Simulation summary

Within PBE+D3(BJ), BrHgP (Cm) (biaxial ε_∥ = -0.75%, (001) plane) is found to have a unit cell dimension a of 7.568 angstrom, a cell parameter along the b axis of 4.349 angstrom, a cell length c of 5.741 angstrom, a ρ of 6.115 g/cm^3, an avg. NN distance r_NN of 2.382 angstrom and a minimum distance from Hg to its nearest neighbors of 2.528 angstrom.

Cd7S5Se2 (I-4m2) (+2.25% shear, axes [001] and [110]) was studied in PBEsol, where its avg. NN distance r_NN equals 2.544 angstrom, its minimum distance from S to its nearest neighbors equals 2.530 angstrom and its longest center-to-vertex distance in the S coordination polyhedron equals 2.536 angstrom.

Within HSE06@PBE, orthorhombic barium orthosilicate (P = 4 GPa) is found to have a theoretical band gap E_g of 6.69 eV.

sodium bromide (Pm-3m) was studied in PBE0, where its theoretical band gap E_g equals 4.76 eV. As measured, NaBr (NaCl structure, Fm-3m) has a band gap of 7.5 eV (approximate value).